Simulation summary

[DFT-HSE06] ordered AlSb0.125As0.875 in F-43m, substitutional Ba impurity at the Al site (Ba_Al), ordered-alloy host, Wyckoff position 16e, coordinated by 4 As atoms (mean bond length 2.48 Å) (remark: this charge state isn't settled): minimum Ba–As interatomic distance in charge state +1 = 2.93 Å, barium displacement from the lattice site in the +1 charge state = 1.01 Å